Simulation summary

YHBr2 (space group P63/mmc) | HSE06+D3 | net magnetic moment μ: 0.00 μB per atom
RbSc(SO4)2 (space group P-3) | r2SCAN | net magnetic moment μ: 0.00 μB per atom
Ta2W6HgSb (space group P4/nmm) | the learned potential PET-MAD, at its own relaxed structure and not DFT's | relaxed volume (MLIP only): 18.55 Å³/atom | formation energy ΔEf predicted by a machine-learned interatomic potential (MLIP) for its own relaxed structure: -0.004 eV atom⁻¹ | ML-potential energy above competing phases at the potential's own optimised structure: 64 meV per atom
Mn6Be7 (space group R-3m) | PBE with spin-orbit coupling in second variation | PBE orbital magnetic moment of the most magnetic atom: 0.014 μB
Y3ScO6 (space group R-3) | r2SCAN | crystal density: 4.80 g/cm^3 | decomposition energy (negative if stable): -5 meV per atom | E_coh per atom: 7.22 eV atom⁻¹
Na3MgSbTe (space group R3m) | r2SCAN+rVV10 | theoretical minimum direct band gap: 1.66 eV
AgBiP2S6 (space group R3) | r2SCAN+rVV10 | crystal density: 4.18 g/cm^3 | decomposition energy (negative if stable): 5 meV per atom | E_coh per atom: 3.47 eV atom⁻¹
NbCoP (space group P63/mmc) | r2SCAN | net magnetic moment μ: 0.00 μB per atom
Cs2CdBr4 (space group Ama2) | r2SCAN+rVV10 | crystal density: 4.07 g/cm^3 | decomposition energy (negative if stable): 43 meV per atom | E_coh per atom: 2.87 eV atom⁻¹
FeC7I2 (space group P2) | r2SCAN+rVV10 | maximum atomic magnetic moment μ_max: 3.44 μB | magnetisation μ0M: 0.00 T | abs((N_↑ − N_↓)/(N_↑ + N_↓)) at EF: 0.0 % | min(E_non-FM) − EFM: -33 meV per magnetic atom
BiAlSe3 (space group R3c) | a learned potential, on a structure that the potential relaxed and DFT didn't | MLIP-relaxed volume (no DFT relaxation): 24.35 Å³/atom | MLIP formation energy (MLIP-relaxed structure, no DFT relaxation): -0.567 eV atom⁻¹ | MLIP energy above competing phases (MLIP-relaxed structure, no DFT relaxation): 123 meV per atom
NaMnSe2 (space group Pm) | r2SCAN+rVV10 | net magnetic moment μ: 0.00 μB per atom